When ordered InSb0.75As0.25 (Pm-3m) is calculated with HSE (remark: doubtful: the cell and its end members may not have kept one structure), the excess enthalpy over a mechanical mixture of Fm-3m InAs and Fm-3m InSb is 30.41 meV per atom.